GaAl2N3 (space group P-3m1) by SevenNet-l3i5 (machine-learned potential) => atomic volume 8.8 A^3/atom